Calculations on RhCo in R-3m, No. 166 (+3.6% biaxial strain parallel to (11-20), zero out-of-plane strain) with PW91 yield an average DOS within approximately ±0.2 eV of the Fermi level of 1.556 states/eV per atom, a ⟨v_F⟩ of 3.287 10⁵ m/s, a near-E_F spin polarization of -39.69 %, a largest local magnetic moment (spin contribution) of 1.933 Bohr magnetons, an elastic strain energy of 45.28 meV atom⁻¹ and an average in-plane stress (tensile positive) of 14.52 GPa.
With DFT (PBE), we obtain for Cd2AgZn in Fm-3m, No. 225 an average DOS within approximately ±0.2 eV of the Fermi level of 0.239 states/eV per atom, a ⟨v_F⟩ of 13.42 10⁵ m/s, a C11 of 55.32 GPa, a C12 of 67.06 GPa and a C44 of 24.92 GPa.
Calculations on K2HgAs in P63/mmc with DFT (PBEsol) yield an average DOS within approximately ±0.2 eV of the Fermi level of 0.656 states/eV per atom.
Calculations on TiTaC2 in P4/mmm with DFT (PBEsol) yield an average DOS within approximately ±0.2 eV of the Fermi level of 0.294 states/eV per atom, a ⟨v_F⟩ of 6.840 10⁵ m/s, a Hill-averaged shear modulus G_H of 230.3 GPa, a VRH Young's modulus of 553.5 GPa, a C11 of 601.9 GPa and a C12 of 209.1 GPa.
Calculations on TaMoIn6 in P4/mmm, No. 123 with DFT (PBE) (remark: doubtful) yield an average DOS within approximately ±0.2 eV of the Fermi level of 0.282 states/eV per atom and a near-E_F spin polarization of 24.45 %.
Calculations on Sc2PBr in P4/mmm, No. 123 with DFT (PBEsol) yield an average DOS within approximately ±0.2 eV of the Fermi level of 1.165 states/eV per atom and a ⟨v_F⟩ of 2.730 10⁵ m/s.
With MS2, we obtain for bcc Sc an average DOS within approximately ±0.2 eV of the Fermi level of 2.320 states/eV per atom and a ⟨v_F⟩ of 2.295 10⁵ m/s.
Calculations on AuAg in P-6m2, No. 187 with DFT (PBE) (remark: doubtful) yield an average DOS within approximately ±0.2 eV of the Fermi level of 0.304 states/eV per atom.